compound; system; theory; remark; initial-state oxygen 1s core-electron binding energy minus its mean value in the film without defects [eV]; initial-state chemical shift of the O 1s XPS binding energy from the same atom's defect-free value [eV]
InGaZnO4 in the amorphous state; "O atom (bonded to 1 In, 2 Ga and 1 Zn; 3.50 Å from the defect) at interstitial H (charge +1; as a hydroxyl; nearest metals In at 2.5 Å, In at 2.7 Å, Ga at 2.7 Å, Ga at 2.9 Å and In at 3.1 Å)"; DFT-r2SCAN; "not checked against measurements; a learned potential made the glass; without the cell's charged background, about 0.2 eV higher per unit of positive charge; with the core hole its sign may differ"; 0.47; -0.01